| compound | case | theory | remark | adsorption energy (negative if bound) [eV] |
|---|---|---|---|---|
| PH3 adsorbed on bare Ge(111), with adatoms and rest atoms (2×2) | coverage 0.60 per nm², intact | HSE06-D3//r2SCAN+rVV10 | the same calculation in r2SCAN+rVV10 missed its lab check | -0.46 |